Computed values

* Cu3Au-type Pt<sub>3</sub>Zn: GGA-PBE density 17.82 g/cm^3, energy relative to competing phases 7 meV/atom, cohesive energy per atom 4.75 eV/atom, DOS at E<sub>F</sub> 0.99 per eV per atom
* cubic Ba<sub>2</sub>BiTaO<sub>6</sub> (Fm-3m, #225): r²SCAN density 7.92 g/cm^3, cohesive energy per atom 5.87 eV/atom
* Lu2O2(SO4) (I-42m): r²SCAN density 7.32 g/cm^3, energy relative to competing phases 48 meV/atom, cohesive energy per atom 6.02 eV/atom
* CaSiO3 (I4/mcm): r²SCAN density 4.24 g/cm^3, energy relative to competing phases 194 meV/atom, cohesive energy per atom 6.14 eV/atom; vs observed: CaSiO3 (wollastonite, P-1): density = 2.9 g/cm³ (specific gravity)
* reidite (ZrSiO<sub>4</sub>) (I4<sub>1</sub>/a, #88): r²SCAN density 5.15 g/cm^3, energy relative to competing phases 69 meV/atom, cohesive energy per atom 6.97 eV/atom; vs observed: density = 5.19 g/cm³ (scheelite type)
* YZr<sub>3</sub>N<sub>5</sub> (Cm, #8): r²SCAN density 5.73 g/cm^3, energy relative to competing phases 33 meV/atom, cohesive energy per atom 6.85 eV/atom
* CaCoSi (P4/nmm, #129): r2SCAN+rVV10 density 3.91 g/cm^3, energy relative to competing phases 15 meV/atom, cohesive energy per atom 4.49 eV/atom, DOS at E<sub>F</sub> 0.42 per eV per atom
* PbYBiO<sub>6</sub> (P312, #149): r²SCAN density 7.75 g/cm^3, energy relative to competing phases 51 meV/atom, cohesive energy per atom 4.66 eV/atom